When a (1 1 0) slab of NiAsSe (P2₁3) (half a layer of Se termination above Ni₂AsSe) is calculated with r²SCAN, the specific surface energy is 0.9 J/m2.
When the (110) surface of ZrSe3 (Cmcm) (ending in Se over Zr, from the bulk band edges) is calculated with r²SCAN+rVV10, the E_vac − E_CBM is 4.7 eV.
When the (10-14) surface of AgAsSe2 (R-3m) (ending in AgAsSe2 over AgAsSe2) is calculated with r²SCAN, the vertical relaxation of surface selenium (negative towards the centre of the slab) is -0.02 angstrom, the vertical relaxation of surface silver (negative towards the centre of the slab) is -0.02 angstrom and the vertical relaxation of surface arsenic (negative towards the centre of the slab) is -0.07 angstrom.
We ran r²SCAN on the (010) surface of Mn2Ir (Cmcm) (ending in Mn over Ir) and found that its specific surface energy is 2.3 J/m2.